Task: estimate the RPBE ΔSCF on r2SCAN+rVV10 geometries result for a surface Ir atom (bonded to 9 Ir, and to Si of the adsorbate; 1.2 Å below the adsorbate-free surface's top heavy atom) beside reacted SiH2 (split into SiH (on Ir and O) and H (on Ir)) on Ir(111)-(2×2) with 0.25 ML of O in fcc sites (surface coverage 0.98 nm⁻²) (remark: its lab check passed, but had no case like this; other products may be lower).
Answer: Ir 4f7/2 core-level binding energy relative to E<sub>F</sub> (calibrated against one experimental peak) 60.50 eV and Ir 4f7/2 relative binding energy (substrate line set to zero) -0.31 eV